RbFeGaF<sub>6</sub> (P312), under +1.2% shear between [0001] and [1-100] by DFT-PBEsol → magnetic moment per atom 0.44 μB/atom